Calculated properties

LAK on r²SCAN geometries predicts that an O atom (bonded to 2 Ga at 1.82 to 1.85 Å) in non-crystalline InGaZnO4 formed by cooling at 270 kelvin per picosecond (quenched, defect-free, sample ID 6) (remark: such values missed their lab check; a learned potential made the glass; the sign means little, as η is near 1) has an electric quadrupole coupling constant C_Q of the O-17 nucleus of -4.36 MHz.